Li₂N₅Ta₃ [#12] / HSEsol / DOS within ~0.4 eV of EF: 0.119 states/eV per atom
C14 Os₂Yb, Sr_{Yb} center, on 1 of 12 sublattice sites / r2SCAN+SOC / DOS within ~0.4 eV of EF: 2.982 states/eV per atom
NiAs-type CuSn [#194], Pd_{Sn} center, Pd doping level: 25% / WC / DOS within ~0.4 eV of EF: 0.448 states/eV per atom
CuNiRu₂ [#10], neutral V_{Cu} center, 32-atom host supercell / DFT (PBEsol) / DOS within ~0.4 eV of EF: 1.304 states/eV per atom
SrCuNiP2 [I-4m2], Zn substituting for Ni, 1 in 5 / DFT-LDA / DOS within ~0.4 eV of EF: 0.310 states/eV per atom
Ag₄AlMg₃ [#166], neutral Al_{Ag} center (next to 6 Ag, 1 Al and 7 Mg), 32-atom host supercell / DFT-LDA / DOS within ~0.4 eV of EF: 0.247 states/eV per atom
NbCo2 [P63/mmc] / r2SCAN meta-GGA / DOS within ~0.4 eV of EF: 1.316 states/eV per atom / spin polarisation near the Fermi level: -11.22 % / largest local magnetic moment (spin contribution): 1.488 μ_B
Au3Al [Fmmm] / DFT-LDA / DOS within ~0.4 eV of EF: 0.281 states/eV per atom